Within r²SCAN, the (001) monoclinic Ni₇Fe₅ surface in #12 (outermost layer FeNi₂, subsurface FeNi₂ and Fe₂Ni) is found to have a work function of 4.69 eV.

Within r²SCAN, the (101̄1) hexagonal Al₁₃La₁₆ surface in #189 (outermost layer La, subsurface Al) is found to have a work function of 3.22 eV.